Computed values

unpassivated, adsorbate-free Ge(001) surface, 2×1, reaction AsH2C(CH3)3(g) → AsHC(CH3)3* + H* (dissociative adsorption) at the two atoms of one dimer (bare Ge and bare Ge), periodic surface cell, 2.56 nm² / transition-state theory on RPBE//r2SCAN+rVV10 (remark: r2SCAN+rVV10 missed its lab check on barriers) / log10 of the rate constant in s⁻¹ from the adsorbed state at 300 °C 7.3 / log10 of the rate constant in s⁻¹ from the adsorbed state at 400 °C 8.1 / log10 of the rate constant in s⁻¹ from the adsorbed state at 500 °C 8.7